DFT results

When P63/mmc La(0001) on Fd-3m LaMg2(111) is calculated with r2SCAN+rVV10, the work of interfacial separation is 1.96 J/m2, the shortest film–substrate distance is 3.48 Å and the contact potential difference Φ(La) − Φ(LaMg$_{2}$) is -0.494 eV.
When YPt$_{2}$(110) grown on SiGe(110) is calculated with r2SCAN+rVV10 (remark: this method failed a lab check: work of separation), the work of interfacial separation is 2.91 J/m2.
We ran r2SCAN+rVV10 on NaCl(110) grown on trigonal Si$_{3}$N$_{4}$(10$\bar{1}$0) and found that its work of interfacial separation is 1.31 J/m2, its shortest film–substrate distance is 2.09 Å and its interface dipole is -0.532 eV.
When W(110) on SiO2(0001) (quartz structure) is calculated with r2SCAN+rVV10 (remark: this method failed a lab check: a work of adhesion's change between two substrates), the work of separation (WoS) is 0.320 J/m2, the adhesion work (no more than twice the surface energy of the metal) is 0.319 J/m2 and the contact angle θ is 157 degrees.
When Fm-3m AgCl(100) on I4/mmm Sr3Ti2O7(001) is calculated with r2SCAN+rVV10, the work of interfacial separation is 1.08 J/m2, the shortest film–substrate distance is 2.37 Å and the interface dipole is 2.12 eV.
When CaI$_{2}$(0001) grown on Mg$_{2}$Si(111) is calculated with r2SCAN+rVV10, the work of interfacial separation is 0.240 J/m2, the shortest film–substrate distance is 3.18 Å and the interface dipole is -0.392 eV.
We ran r2SCAN+rVV10 on Ir(110) grown on HfN(100), lattice match 2 and found that its work of interfacial separation is 4.13 J/m2, its shortest film–substrate distance is 2.12 Å and its contact potential difference Φ(Ir) − Φ(HfN) is 2.96 eV.
We ran r2SCAN+rVV10 on MgF$_{2}$(110) grown on Sr$_{4}$As$_{2}$O(110) and found that its work of interfacial separation is 0.704 J/m2, its shortest film–substrate distance is 2.37 Å and its interface dipole is 2.09 eV.
We ran r2SCAN+rVV10 on F-43m BeTe(110) on Cc Ga2Se3(010) and found that its work of interfacial separation is 1.10 J/m2, its shortest film–substrate distance is 2.25 Å and its interface dipole is 0.483 eV.
When Zr(10$\bar{1}$0) grown on MgO(100), lattice match 2 is calculated with r2SCAN+rVV10 (remark: this method failed a lab check: work of separation), the work of interfacial separation is 1.20 J/m2.
We ran r2SCAN+rVV10 on NaLuS$_{2}$(10$\bar{1}$4) grown on RuSi(110) and found that its work of interfacial separation is 1.01 J/m2, its shortest film–substrate distance is 2.19 Å and its interface dipole is -1.47 eV.
We ran r2SCAN+rVV10 on Rh(001) on In2O3(0001) (corundum structure) (remark: this method failed a lab check: a work of adhesion's change between two substrates) and found that its work of separation (WoS) is 1.59 J/m2, its adhesion work (no more than twice the surface energy of the metal) is 1.59 J/m2 and its contact angle θ is 119 degrees.